DFT results

We ran ωB97M-V//r2SCAN+rVV10 on benzotriazole adsorbed on Si0.5Ge0.5(100)-(2×1), with one H on each dimer atom (coverage 0.82 per nm², intact) (remark: not checked against measurements; one random arrangement of the alloy) and found that its adsorption energy (negative if bound) is -0.51 eV.